First-principles data

AgSSeY (R-3m)
functional: r²SCAN shifted to the HSE06 gap
refractive index extrapolated to infinite wavelength: 2.66
high-frequency dielectric constant ε∞: 7.08
n at 589 nm: 2.92
Δn(λ → ∞): 0.024
Δn at 589 nm: 0.039
threshold energy for direct absorption of 1 per micrometer: 2.53 eV

Ba2FO3Tm (P4/nmm)
functional: r²SCAN shifted to the HSE06 gap
remark: 4f levels left out
threshold energy for direct absorption of 1 per micrometer: 5.52 eV
computed absorption edge offset above Eg: 0.53 eV
threshold energy for direct absorption of 10 per micrometer: 6.37 eV
optical absorption coefficient for vertical transitions at a wavelength of 589 nm: 0.00 per μm
maximum theoretical PV efficiency for a 0.5-micrometer-thick absorber (direct absorption only): 0.0 %

As2Pb3Te6 (R-3m)
functional: r²SCAN+rVV10
VB1–VB2 splitting: 0.18 eV

FeO8V3 (P-1)
functional: r²SCAN+U
largest local spin moment inside an integration sphere: 3.91 μB

IrSiZr (Pnma)
functional: r²SCAN
ε″ (interband, 0.5 eV): 28
ε″ (interband, 0.75 eV): 14
ε″ (interband, 1 eV): 12
ε″ (interband, 1.25 eV): 20
ε″ (interband, 1.5 eV): 24
ε″ (interband, 2 eV): 21

AlGeTa (Fdd2)
functional: r²SCAN
real part of the dielectric constant at a wavelength of 633 nm: 9.2
imaginary permittivity ε″ at 633 nm: 22

GaHZr (Pnma)
functional: r²SCAN
ratio of absorption cross-section to particle volume for a small sphere suspended in water at wavelengths of 400 to 700 nm: 13 μm²/μm³
ratio of absorption cross-section to particle volume for a small sphere suspended in water at wavelengths of 700 to 1350 nm: 5.0 μm²/μm³

NbO7P2 (P2_1)
functional: HSE
computed VBM–CBM gap: 1.9 eV

Ti11O18 (P1)
functional: r²SCAN+U
ΔHf: -3.2 eV per atom

Na3Cu(NO3)(P2O7)·3H2O (P2_1/m)
functional: r²SCAN+U
number of electrons in occupied 3d states per Cu atom: 9.2
centre of gravity of the occupied Cu 3d states with respect to the top of the valence band: -2.96 eV
number of electrons in occupied 3p states per P atom: 1.1
centre of gravity of the occupied P 3p states with respect to the top of the valence band: -5.22 eV
number of electrons in occupied 2p states per N atom: 1.8
centre of gravity of the occupied N 2p states with respect to the top of the valence band: -7.99 eV

Ag4Cu (P4/nmm)
functional: r²SCAN
DOS at the Fermi level: 0.26 per eV per atom

La3Zn2 (P4/mmm)
functional: r²SCAN
La 5d contribution to N(EF) in states per eV per La atom: 1.20
La 4f contribution to N(EF) in states per eV per La atom: 0.12
Zn 3d contribution to N(EF) in states per eV per Zn atom: 0.019

Ge2Sc3 (P4/mbm)
functional: r²SCAN
lightness (L*): 75
a* value: -1
yellowness (b*): 4
metric chroma C*ab: 5

Rh3Ta2 (Fdd2)
functional: r²SCAN
ratio of absorption cross-section to particle volume for a small sphere suspended in water at wavelengths of 400 to 700 nm: 9.3 μm²/μm³
ratio of absorption cross-section to particle volume for a small sphere suspended in water at wavelengths of 700 to 1350 nm: 3.1 μm²/μm³

LaAu2Zn (Pnma)
functional: r²SCAN
number of electrons in occupied 5d states per La atom: 2.4
EF-referenced center of mass of the occupied La 5d partial DOS: -2.72 eV
number of electrons in occupied 4f states per La atom: 0.2
EF-referenced center of mass of the occupied La 4f partial DOS: -2.32 eV
number of electrons in occupied 5d states per Au atom: 9.6
EF-referenced center of mass of the occupied Au 5d partial DOS: -4.87 eV

Ca6In3Mg (P2_1/m)
functional: r²SCAN
average Ca Bader charge: 1.21 e
average Mg Bader charge: -1.58 e
average In Bader charge: -1.90 e